Simulation summary

Li4NCl [R-3m] (+3% biaxial strain in the (10-10) plane) was studied in PBEsol (remark: without LO-TO splitting), where its highest zone-center phonon equals 595 cm-1. Ti$_3$MoRu$_3$Co [#99] was studied in LDA, where its density of states within about 0.2 eV of the Fermi level equals 0.749 states/eV per atom, its spin polarisation near the Fermi level equals -11.75 % and its largest spin moment on one atom equals 0.879 μB. Within PBEsol+SOC, FePt$_2$Ga [#139] (uniaxial [001] strain of +2%) is found to have a density of states within about 0.2 eV of the Fermi level of 0.812 states/eV per atom, a largest spin moment on one atom of 2.890 μB and a largest orbital moment on one atom, in size of 0.036 μB. Ti$_2$ZnGa$_3$ [#65] was studied in LDA (remark: doubtful: it includes the strain energy of another functional's geometry), where its formation energy equals -0.48 eV/atom. Ba2RhZnSe6 [Fm-3m] was studied in PBEsol (remark: doubtful), where its density of states within about 0.2 eV of the Fermi level equals 1.174 states/eV per atom. LaPdSi$_2$ [#63] (+0.75% (001) biaxial strain) was studied in HISS+SOC, where its calculated band gap equals 0.00 eV. Within HSE06, LaPd6As [P4/mmm] is found to have a calculated band gap of 0.00 eV. RbHf$_2$Cl$_6$ [#162] was studied in PET-OMat-S (machine-learned potential), where its volume equals 29.3 Å³/atom. Within HSE06+D3, C8H12N4 [P-1] (+1.2% uniaxial strain along [001]) is found to have a longest distance from C to its first shell of neighbours of 1.529 Å. SnHg3Se2Te2 [Cmm2] was studied in HSE06, where its calculated smallest direct gap equals 0.953 eV. Ba2CaRuSe6 [I4/m] (-1.2% biaxial strain in the (001) plane) was studied in PBEsol, where its magnetic moment equals 0.00 μB/atom. Within WC, BaSi$_2$ (barium silicide) [#212] is found to have a lowest optical phonon at the zone centre (negative if imaginary) of 54.40 cm⁻¹. Within LDA, TiAl$_7$ [#225] (+2% (001) biaxial strain) is found to have a calculated band gap of 0.00 eV. Within PBEsol, Fe5InAl4 [P4/mmm] is found to have a lattice constant a of 2.848 Å, a lattice constant c of 15.47 Å, a density of 6.643 g/cm³ and a mean distance to the nearest neighbour of 2.507 Å. Within PBEsol, BaAl$_2$Mn$_2$O$_8$ [#147] is found to have a volume of 15.6 Å³/atom. SrAuP [#119] was studied in AM05, where its volume equals 22.7 Å³/atom.